DFT results

When the reaction SiHN(CH3)2* → N(CH3)2* + SiH* on W(110) is calculated with optB88-vdW//rev-vdW-DF2 (remark: not checked against measurements), the reaction energy relative to isolated adsorbed species, without coadsorbate interactions is -0.42 eV.